monoclinic Sr₄Ce₄O₁₁(O₂) in Pm, No. 6 was studied in HSE06, where its calculated bandgap energy equals 4.1 eV.

Within HSE06, Li8PbHg4Sn3Te16 in P-4 is found to have a calculated bandgap energy of 1.0 eV.

Within DD-r2SCANH with spin-orbit coupling, tetragonal KLiBa₂Ge₄Te in P4̄2m, No. 111 is found to have a calculated bandgap energy of 1.5 eV.

rhombohedral Mg₃VS₄ in R3̄m, No. 166 was studied in r2SCAN+rVV10, where its calculated bandgap energy equals 1.5 eV.

Within G0W0 with spin-orbit coupling, cubic In₄AsP₃ in P4̄3m, No. 215 is found to have a calculated bandgap energy of 1.1 eV.

monoclinic YbMgHf₂S₆ in C2/m, No. 12 was studied in HSE06, where its calculated bandgap energy equals 1.2 eV.

tetragonal GdPaZr₆O₁₆ in I4̄m2, No. 119 was studied in HSE06, where its calculated bandgap energy equals 5.2 eV.

ilmenite-type manganese metagermanate in R3̄, No. 148 was studied in r2SCAN+U, where its calculated bandgap energy equals 2.6 eV.